Within HSE06, rhombohedral LuCl3 (R-3c) is found to have a calculated VBM–CBM gap of 6.2 eV.
Within HSE06, orthorhombic CuAsSe2 (Pnma) is found to have a calculated VBM–CBM gap of 0.9 eV.
orthorhombic NH4AlGeO4 (Pna21) was studied in r2SCAN, without spin-orbit coupling, over all directions, where its CBM effective mass equals 0.47 m0.
The (221) surface of Ta3Sb (Pm-3n) was studied in r2SCAN, where its E_vac − EF equals 3.9 eV.
Ca7Ge2Bi2 (R-3m) was studied in r2SCAN, where its magnetic moment equals 0.0 Bohr magnetons per atom.
orthorhombic Sr2HfSe4 (Pbam) (temperature: 900, bands: hse06, carriers: electrons, doping: 19) was studied in phonons at Γ and the response to a field (r2SCAN+rVV10), where its AMSET input static dielectric constant ε0 equals 50.8 and its ħω_po equals 21 meV.
TiNb4W2Zn (P4mm) was studied in r2SCAN, where its mean atomic volume equals 17 Å³/atom.
Within r2SCAN+U, rhombohedral ZnV2WO6 (R3) is found to have an elastic shear modulus of 57 GPa and a tensile modulus of 140 GPa.
Within r2SCAN+rVV10, the (021) surface of monoclinic Dy9S8F11 (C2/m) is found to have a surface energy of 1.0 J m⁻².
rhombohedral LiSc2Ni2CuSn2 (R3m) was studied in r2SCAN, where its formation enthalpy equals -0.5 eV atom⁻¹.
Within r2SCAN, trigonal LiSc6B8N3 (P-3m1) is found to have a density ρ of 3.63 g cm⁻³, a decomposition energy ΔEd (compound minus competing phases) of 77 meV atom⁻¹, an atomization energy per atom of 6.12 eV atom⁻¹ and a DOS at the Fermi level of 0.25 per eV per atom.
In experiments on Al4GeO8 (phase not stated), the density is 3.63 g/cm³. monoclinic Al4GeO8 (P21) was studied in r2SCAN, where its density ρ equals 3.53 g cm⁻³, its decomposition energy ΔEd (compound minus competing phases) equals 36 meV atom⁻¹ and its atomization energy per atom equals 6.09 eV atom⁻¹.
Within HSE06, rhombohedral CsLaTe2 (R-3m) is found to have a calculated minimum direct energy gap of 2.73 eV.
cubic Sc3BSb (Pm-3m) was studied in r2SCAN, where its formation enthalpy equals -0.8 eV atom⁻¹.
Within r2SCAN, trigonal ScMg8N2 (P-3m1) is found to have a ρ(300 K) of 10 μΩ cm.
Within Eliashberg theory (on r2SCAN's linear response, with PBEsol's spin-orbit correction), tetragonal Nb3W (P4/mmm) (spin-orbit: if heavy) is found to have a r2SCAN superconducting transition temperature from isotropic Eliashberg theory including any spin-orbit correction of 10.6 K, an anisotropic Migdal–Eliashberg critical temperature Tc (r²SCAN, SOC-corrected where applicable) of 11.0 K, an electron-phonon coupling constant λ of 1.06, an ω_log of 13.9 meV, a r2SCAN electronic specific heat coefficient γ, including any spin-orbit correction of 19.84 mJ/(mol K²) and a clean-limit London penetration depth (r2SCAN, with any spin-orbit correction) of 41 nm.